Calculated properties

According to PBE0-D3(BJ)/SMD//B3LYP-D4, In–O bond cleavage in the indium silicate cluster model [In(OH)3–OSi(OH)3]⁻ by aqueous HF (explicit solvation by 3 further H2O, 1 mol dm⁻³ etchant, mechanism in which the metal first coordinates the new ligand) (remark: this method missed its lab check; the metal has fewer neighbors than in many solids, so may react far more easily than its film; the metal may hold too few waters; ωB97M-V's barriers on metals are below measured ones; forms with a further bridge, which can be much lower, were left out) has a Gibbs energy barrier at 25 °C (largest rise from the reactants or any minimum reached first) of 27.3 kJ/mol and a log10 of the Eyring rate per bond in s⁻¹ (25 °C, 1 mol/L of etchant) of 8.0. According to PBEsol on HSE06 geometries, Y on Zr's site next to interstitial H in monoclinic ZrO2 (P21/c) (charge +1, spin 1/2, about C1 symmetry, nucleus: Zr with 7 O at 2.06 to 2.31 Å, 2.13 Å from the atom with the most spin) (remark: a lower, rearranged state exists; the isotropic part is numerically unsure by about 3 MHz; the isotropic part lacks core polarization) has an isotropic ⁹¹Zr hyperfine coupling a of 5.74 MHz. At the HSE06 on r²SCAN geometries level, a Zn atom (bonded to 5 O; 2.98 Å from the defect) at interstitial H (charge +1; as a hydroxyl; nearest metals In at 2.6 Å, In at 2.6 Å, In at 2.6 Å, Zn at 2.7 Å and Zn at 3.0 Å) in amorphous InGaZnO4 (cooled at 3 K/ps) (remark: such values missed their lab check; a learned potential made the glass) shows a quadrupole coupling C_Q of ⁶⁷Zn of 11.7 MHz. At the HSE level, N on Si's site near the interface of nitrided SiO2 on Si(001) (depth in Si = 4.2 Å, relative to interface 1) (remark: one site in one model; shallow levels aren't counted) shows a stable charge with the Fermi level at the VBM of Si of 1 e and a stable charge with the Fermi level at the CBM of Si of -1 e. According to r²SCAN, Li migration by the interstitial mechanism in V2AlC (P63/mmc) (remark: a structure wasn't relaxed in its final electronic state) has a magnetic moment of Li (at the transition state) of 0 μB, a relaxation volume (at the transition state) of 11.9 Å³, a shortest Li-Al distance (at the transition state) of 2.04 Å and a shortest Li-V distance (at the transition state) of 2.42 Å. At the r²SCAN ΔSCF on r²SCAN+rVV10 geometries level, a surface O atom (bonded to Si, and to Si of the adsorbate; accepting an H bond from O; 0.1 Å above the adsorbate-free surface's top heavy atom) beside the adsorbed product of the step O-SiH(NMe2)2* + O3 → O-Si(NMe2)2(OOOH)* (earlier: SiH(NMe2)3 binds at O-H and loses NMe2 as HNMe2) on α-cristobalite SiO2(101) with 4.9 Q³ silanols/nm² (coverage = 0.61/nm2) (remark: its lab check passed, but had no case like this; the product may have lower forms) shows a core-level O 1s binding energy (from the vacuum level of the adsorbate-free surface, calibrated to one measured line) of 538.16 eV, a core-level O 1s binding-energy shift (relative to the substrate's own line) of 0.18 eV, an initial-state part of the O 1s shift (relative to the substrate's own line) of 0.26 eV and a final-state (screening) part of the O 1s shift (relative to the substrate's own line) of -0.08 eV. At the r²SCAN on HSE06 geometries level, Ti on Al's site next to interstitial H in wurtzite AlN (P63mc) (charge -2, spin 1, about Cs symmetry, nucleus: N with 3 Al at 1.81 to 1.84 Å and 1 Ti at 2.19 Å, 2.19 Å from the atom with the most spin) (remark: in a test radical the isotropic part was over 25% off the all-electron value) shows an isotropic ¹⁴N hyperfine coupling a of -0.98 MHz and an axial ¹⁴N hyperfine coupling b (A∥ = a + 2b) of -0.50 MHz. According to PBEsol ΔSCF on r²SCAN geometries, substitutional F on the O site adjacent to substitutional F on the O site (F_O–F_O) in cubic scandia (charge 0, atom: F with 3 Sc at 2.06 to 2.21 Å, 1 F at 2.35 Å and 2 O at 2.39 to 2.62 Å, part of the defect) (remark: such values missed their lab check, which had only other elements) has a core-level F 1s binding-energy shift (relative to F on O's site at charge +1) of -1.52 eV. According to DD-r²SCAN, an O vacancy adjacent to substitutional In on the Ga site (V_O–In_Ga) in β-gallium(III) oxide (C2/m) (lowest-energy structure taken separately for each charge) (remark: not checked against measurements) has a lowest principal value of the elastic dipole (positive if it expands the crystal) (charge 0) of -1.4 eV, a middle principal value of the elastic dipole (positive if it expands the crystal) (charge 0) of 5.8 eV and a highest principal value of the elastic dipole (positive if it expands the crystal) (charge 0) of 6.7 eV. According to r²SCAN, S bound to the Ta vacancy in tantalum carbide (TaC) (Fm-3m) (V_Ta-trapped S, 5 Ta/6 C coordination, host C relaxed away from lattice sites, V_Ta formation counted, S delivered by H2S with H2 evolved, pure Ta reference) (remark: not checked against measurements) has a solution energy (without zero-point energy) of 6.43 eV and a solution energy (with zero-point energy) of 6.36 eV. At the r²SCAN-D4/SMD//B3LYP-D4 level, the cleavage of the Si–O bond in the Sn silicate model cluster SiF3-OSn(OH)3 by aqueous H3PO4 (explicit solvation by 3 further H2O, 1 mol dm⁻³ etchant, associative mechanism as an alternative to the lowest route found) (remark: this method missed its lab check; the metal has fewer neighbors than in many solids, so may react far more easily than its film; the metal may hold too few waters; forms with a further bridge, which can be much lower, were left out) shows a Gibbs energy barrier at 25 °C (largest rise from the reactants or any minimum reached first) of 50.0 kJ/mol. At the r²SCAN ΔSCF on r²SCAN+rVV10 geometries level, an F atom (bonded to C; one of 6 alike) of intact adsorbed hexafluoroacetylacetone (enol) on amino-functionalized (001) facet of monoclinic-phase HfO2, carrying 3.8 NH2 bridges and 3.8 OH bridges per nm² (coverage = 0.95/nm2) (remark: not checked against measurements; the surface is metastable, as it has a lower form; at best metastable, as a reacted form is lower; a bond of the surface opens) shows a core-level F 1s binding-energy shift (relative to F bonded to C in gaseous Hhfac, a mean over 6 such atoms) of -1.89 eV, an initial-state part of the F 1s shift (relative to F bonded to C in gaseous Hhfac, a mean over 6 such atoms) of -1.23 eV and a final-state (screening) part of the F 1s shift (relative to F bonded to C in gaseous Hhfac, a mean over 6 such atoms) of -0.66 eV. According to binary-encounter-Bethe (BEB) theory on G0W0 levels//ωB97X-D3(BJ), gaseous SiMe2(SH) (name: dimethyl(sulfanyl)silicon) (remark: this method missed its lab check) has a peak total electron-impact ionization cross section of 14.5 Å². At the r²SCAN level, substitutional Li on the Zn site adjacent to substitutional Cl on the Se site (Li_Zn–Cl_Se) in cubic zinc selenide (charge 0, C3v symmetry, local vibrational mode: the highest of 2, 2-fold degenerate) shows an isotope shift of the harmonic wavenumber (⁶Li in place of ⁷Li at the defect's Li) of 27.9 cm-1. At the RPBE//r²SCAN+rVV10 level, the etch step (*N)SiF3 + HF(g) + HF(g) → *NH + HF(g) + SiF4(g) (HF breaking the last Si-N back bond, with a second HF as the proton's relay; once the site has reacted with 2 HF) on β-Si3N4(0001) with 6.0 F and 6.0 NH per nm² (1.50 nm² cell) (remark: r2SCAN+rVV10 missed its lab check on barriers) shows an activation barrier (from the adsorbed state) of 1.39 eV, a transition-state energy (relative to the separated reactants) of 1.08 eV and a reverse barrier (from the adsorbed products) of 2.36 eV. At the PBEsol on r²SCAN geometries level, substitutional Cd on the Si site (Cd_Si) in tungsten disilicide (WSi2) (I4/mmm) (chemical potentials bounded by the elemental phases or spontaneous vacancy formation, competing compounds not considered) (remark: not checked against measurements; may not be converged with the cell's size) shows a solution energy (W-rich, Cd from bulk Cd) of 2.03 eV and a solution energy (Si-rich, Cd from bulk Cd) of 2.70 eV.